Calculated properties

CuAl2O4 [#227]; DFT (LDA); density of states within about 0.4 eV of the Fermi level 0.536 states/eV per atom; spin polarisation near the Fermi level -51.37 %; largest spin moment on one atom 0.586 μB
CaLaFe2O6 [#155]; DFT-r2SCAN; density of states within about 0.4 eV of the Fermi level 0.224 states/eV per atom; spin polarisation near the Fermi level -2.09 %; largest spin moment on one atom 3.607 μB
ordered Hf0.5Ti0.5VGe [#107], Ta_V, 1 in 10; DFT-HSE06; density of states within about 0.4 eV of the Fermi level 0.406 states/eV per atom
TiAg2Al9 [P4/mmm], neutral Al vacancy (site 1 of 4), 48-atom cell; OFR2; density of states within about 0.4 eV of the Fermi level 0.399 states/eV per atom
ordered IrIn0.2Al0.8 [#123]; TM; density of states within about 0.4 eV of the Fermi level 0.221 states/eV per atom
Y3Ru2Ni [#123], v_Y (q = 0) (14-fold site), 24-atom cell; DFT-HSE06; density of states within about 0.4 eV of the Fermi level 0.494 states/eV per atom
Nb2CrPt9 [#123], v_Pt (q = 0) (site 2 of 4), 24-atom cell; DFT-PBEsol; density of states within about 0.4 eV of the Fermi level 0.676 states/eV per atom; spin polarisation near the Fermi level 36.42 %; net spin moment of the cell 8.089 μB; largest spin moment on one atom 3.358 μB
TiNbAlC [#164], v_Nb (q = 0), 32-atom cell; DFT-r2SCAN; density of states within about 0.4 eV of the Fermi level 0.391 states/eV per atom
TiAl3-type TaPd3, Ir_Ta, 1 in 9; MS-PBEl; density of states within about 0.4 eV of the Fermi level 0.448 states/eV per atom
Ta2MoN3 [#189], Ta_Mo (q = 0), 36-atom cell; LAK (remark: doubtful: the cells may differ in a second way, such as a distortion that only some of them made, so their differences needn't come from the stated change); density of states within about 0.4 eV of the Fermi level 0.269 states/eV per atom
MgCr5S8 [#119]; DFT-PBEsol; density of states within about 0.4 eV of the Fermi level 0.330 states/eV per atom; spin polarisation near the Fermi level 90.19 %; largest spin moment on one atom 3.251 μB
MoAl4 [#8], Sn_Al (site 6 of 7), 1 in 24; DFT (LDA); density of states within about 0.4 eV of the Fermi level 0.306 states/eV per atom
IrPt3Ge4 [#6], v_Pt (q = 0) (site 2 of 3), 32-atom cell; DFT-PBEsol; density of states within about 0.4 eV of the Fermi level 0.283 states/eV per atom
Sc4RuIr3 [#139]; r2SCAN+D3(BJ)-ATM+SOC; density of states within about 0.4 eV of the Fermi level 0.285 states/eV per atom
TiPd5Sb [#123], v_Pd (q = 0) (10-fold site), 28-atom cell; DFT-r2SCAN; density of states within about 0.4 eV of the Fermi level 0.556 states/eV per atom
anti-CdI2-type Ta2C, Cl_C, 25% Cl; r2SCAN+D3(BJ)-ATM; density of states within about 0.4 eV of the Fermi level 0.449 states/eV per atom
LuAlLa6O2 [#51]; DFT-HSE06; density of states within about 0.4 eV of the Fermi level 0.656 states/eV per atom
BaCuSn [P-6m2]; r2SCAN+SOC; density of states within about 0.4 eV of the Fermi level 0.663 states/eV per atom
Nb4AuSiC2 [#187], v_Si (q = 0), 32-atom cell; r2SCAN+SOC; density of states within about 0.4 eV of the Fermi level 0.461 states/eV per atom
La6Sb2AsTe3 [#2], Te_Sb (q = 0), 36-atom cell; DFT-PBEsol; density of states within about 0.4 eV of the Fermi level 0.486 states/eV per atom
MAX-phase Ti2GaN, Sb_Ti, 1 in 16; r2SCAN+D3(BJ); density of states within about 0.4 eV of the Fermi level 0.432 states/eV per atom
ZrPdNiSn [#216], Nb_Zr, 1 in 8; DFT-r2SCAN; density of states within about 0.4 eV of the Fermi level 0.464 states/eV per atom
Co3Ni3Cu4 [#156]; DFT-r2SCAN; density of states within about 0.4 eV of the Fermi level 0.709 states/eV per atom; largest spin moment on one atom 1.980 μB
Ti5Se4 [#87], Ta_Ti (12-fold site), 1 in 15; r2SCAN+SOC; density of states within about 0.4 eV of the Fermi level 0.685 states/eV per atom